- Mg5CaP4 (space group #164), +2.4% (0001) biaxial strain, out-of-plane dimension fixed: DFT-r2SCAN frequency of the lowest Γ-point optical mode (negative values denote imaginary frequencies) 81.13 cm-1, ⟨ε∞⟩ 7.477, mean long-wavelength refractive index 2.735, birefringence (ne − no) 0.059